DD-PBE0 on HSE06 geometries run on o-hafnium dioxide in Pca2_1, No. 29, Sc-F pair (Sc_Hf–F_O), charge +1, spin 1/2, on the O site with 3 Hf at a mean 2.10 Å, about C1 symmetry, nucleus: O with 3 Hf at 2.03 to 2.23 Å, 2.56 Å from the atom with the most spin (remark: a lower, rearranged state exists; the electron may be partly the host's own) finished: isotropic ¹⁷O hyperfine coupling a = -14.9 MHz, axial ¹⁷O hyperfine coupling b (A∥ = a + 2b) = -18.4 MHz, quadrupole coupling eQVzz/h of ¹⁷O = 2.18 MHz, net spin on the atom (in its Voronoi cell) = 0.108 electrons
DFT-HSE06 run on HZO in Pc, No. 7, F-C pair (F_O–C_O), polar orthorhombic phase, Hf and Zr in alternate (001) planes, charge 0, spin 1/2, on the O site with 1 Hf and 2 Zr at a mean 2.11 Å and the O site with 2 Hf and 2 Zr at a mean 2.19 Å, about C1 symmetry, nucleus: O with 2 Zr at 2.13 to 2.25 Å and 2 Hf at 2.15 to 2.25 Å, 2.55 Å from the atom with the most spin (remark: this charge is never the stable one) finished: isotropic ¹⁷O hyperfine coupling a = -29.5 MHz, axial ¹⁷O hyperfine coupling b (A∥ = a + 2b) = -9.09 MHz, quadrupole coupling eQVzz/h of ¹⁷O = -1.18 MHz, field-gradient asymmetry η = 0.79, net spin on the atom (in its Voronoi cell) = 0.059 electrons, net s spin on the atom (in its PAW sphere) = 0.004 electrons
DD-PBE0 on HSE06 geometries run on cubic magnesia in Fm-3m, No. 225, Sc-Al pair (Sc_Mg–Al_Mg), charge +1, spin 1/2, about C2v symmetry, nucleus: O with 6 Mg at 2.07 to 2.11 Å, 4.73 Å from the atom with the most spin, mean of 2 alike finished: isotropic ¹⁷O hyperfine coupling a = -2.91 MHz, axial ¹⁷O hyperfine coupling b (A∥ = a + 2b) = -0.21 MHz, quadrupole coupling eQVzz/h of ¹⁷O = 0.27 MHz, net spin on the atom (in its Voronoi cell) = 0.001 electrons
PBEsol on HSE06 geometries run on monoclinic ZrO2 in P21/c, Nb on Zr's site next to Sc on Zr's site, charge +1, spin 1/2, about C1 symmetry, nucleus: O with 3 Zr at 2.04 to 2.18 Å, 2.87 Å from the atom with the most spin (remark: a lower, rearranged state exists) finished: isotropic ¹⁷O hyperfine coupling a = -3.06 MHz, axial ¹⁷O hyperfine coupling b (A∥ = a + 2b) = -8.55 MHz, quadrupole coupling eQVzz/h of ¹⁷O = -1.03 MHz, net spin on the atom (in its Voronoi cell) = 0.054 electrons
PBEsol on HSE06 geometries run on sapphire (aluminium oxide), Ge-Ca pair (Ge_Al–Ca_Al), charge -1, spin 1/2, about C3 symmetry, nucleus: O with 3 Al at 1.82 to 1.94 Å and 1 Ge at 2.05 Å, 2.05 Å from the atom with the most spin, mean of 3 alike (remark: this charge is never the stable one) finished: isotropic ¹⁷O hyperfine coupling a = -115 MHz, axial ¹⁷O hyperfine coupling b (A∥ = a + 2b) = -17.5 MHz, quadrupole coupling eQVzz/h of ¹⁷O = 2.28 MHz, net spin on the atom (in its Voronoi cell) = 0.114 electrons